Computed values

Compound  Case  Functional  Remark  Work function [eV]
HgGaSSe  sheet, -1% in-plane biaxial strain  r2SCAN  doubtful  6.04
tantalum tungsten telluride TaWTe4  sheet  PBEsol  -  4.96
zirconium tin selenide ZrSnSe4  sheet  r2SCAN  -  6.16
tungsten tin sulfide WSnS4  sheet  PBEsol  -  5.55
nickel monotelluride (NiTe)  sheet, +1.2% in-plane biaxial strain  r2SCAN  -  4.56
Mo2GeO2  sheet  AM05  -  4.74
NbWS2Te2  sheet  r2SCAN  doubtful  5.71
tungsten(IV) telluride (WTe2)  sheet  PBE  -  4.44
ordered ReSeS0.5Te0.5  sheet  PBE  doubtful  3.90
MoReS2Te2  sheet  PBE  doubtful  3.73
indium monoantimonide (InSb)  sheet  LDA  -  4.60
ordered ZrS0.5SeTe0.5  sheet, -1% in-plane biaxial strain  WC  doubtful  5.12
nickel hexathiohypodiphosphate (NiPS3)  sheet  PBEsol  not the ground state  5.18
TaSSe  sheet  PBE  doubtful  5.70
iron thiogallate (FeGa2S4)  sheet, +2.25% in-plane biaxial strain  PBE  -  4.25
molybdenum rhenium sulfide MoReS4  sheet, +0.8% in-plane biaxial strain  optB88-vdW  -  4.74
MnPS3  sheet, -1.5% biaxial strain in its plane  PBE  -  5.16
WReS3Se  sheet, +3% in-plane uniaxial strain perpendicular to the shortest lattice vector  MS2  doubtful  4.66
ordered Hf0.5Ti0.5SeTe  sheet, +2% in-plane biaxial strain  PBEsol  -  4.96
GeSc2Te4  sheet, +1.2% in-plane biaxial strain  rev-vdW-DF2  doubtful  5.05
carbon (C)  sheet, +0.5% in-plane biaxial strain  HSE06  doubtful  4.31
zinc aluminum sulfide (ZnAl2S4)  sheet  HSE03  doubtful: this k-mesh is coarse for a metal  6.87
MoSeTe  sheet, +3% in-plane biaxial strain  RPBE  -  4.72
ordered Ta0.5Nb0.5Te0.25Se1.75  sheet  r2SCAN  doubtful  4.93